{"formula": "monoclinic Ga2O3", "case": "Zn at an interstitial site, q = +2", "xc": "r2SCAN", "smallest eigenvalue of the on-site force-constant matrix of Zn [eV/Å²]": 6.3, "middle eigenvalue of the on-site force-constant matrix of Zn [eV/Å²]": 15.9, "on-site spring constant k_max of zinc in the direction of greatest stiffness [eV/Å²]": 23.2}
{"formula": "gaseous HNO3", "case": "name: nitric acid", "xc": "binary-encounter-Bethe (BEB) theory on Hartree-Fock orbitals with an ωB97M-V threshold", "remark": "not checked against measurements", "σ_ion (total, electron impact, 15 eV) [Å²]": 0.175}
{"formula": "Ge diffusion along the Σ11 (113)[1-10] symmetric tilt grain boundary in fcc Cu", "xc": "r2SCAN", "remark": "this method missed its lab check", "energy of substitutional Ge relative to the lowest-energy Ge configuration there [eV]": 0.00, "energy of substitutional Ge paired with an Cu-site vacancy, relative to the lowest-energy Ge state there [eV]": 0.80}
{"formula": "the reaction Ru(PF3)5* → Ru(PF3)4* + PF3* on Ru(0001) precovered with 5.0 O per nm²", "case": "1.59 nm² cell", "xc": "harmonic transition-state theory on RPBE//rev-vdW-DF2", "remark": "the barrier may be too high, as the path starts above the reactants' lowest state; may be too fast, as any rise to the separated fragments isn't counted; further bonds break past the saddle; the reactant is unbound in this method, so this means little", "log10 kf(200 °C) in s⁻¹": -21.6, "log10 kf(300 °C) in s⁻¹": -15.7, "log10 kf(400 °C) in s⁻¹": -11.5}